First-principles data

At the r²SCAN+rVV10 level, monoclinic SiSe (silicon monoselenide) (C2/m) shows a density of 3.39 g cm⁻³, a decomposition energy ΔE_d (compound minus competing phases) of 99 meV atom⁻¹ and a cohesion energy of 4.03 eV/atom.
According to r²SCAN+U, cubic MgNi₃O₄ (Pm3̄m) has a density of 5.99 g cm⁻³ and a decomposition energy ΔE_d (compound minus competing phases) of -6 meV atom⁻¹.